DFT results

- Bi2GeSe2Te2, atomically thin sheet: HSE06@PBE (remark: doubtful) electron affinity 4.79 eV
- ordered Hf0.8Zr0.2Se2, atomically thin sheet: DFT (r2SCAN) electron affinity 4.99 eV
- S5SeSn3, atomically thin sheet: DFT (PBEsol) (remark: doubtful) electron affinity 5.29 eV
- GeSe, sheet, +1.5% biaxial strain in its plane: DFT (r2SCAN) electron affinity 3.39 eV
- GeSbSe4Y, atomically thin sheet, keeping the GeBiSbSe4 lattice: DFT (PBE) electron affinity 4.60 eV
- GeS, sheet, on the lattice of GeSe: DFT (PBEsol) electron affinity 3.60 eV
- RuNiCl6, sheet, -1% biaxial strain in its plane: DFT (PBEsol) electron affinity 5.82 eV
- tin monoselenide, atomically thin sheet, keeping the GeSe lattice: DFT (PBEsol) electron affinity 3.23 eV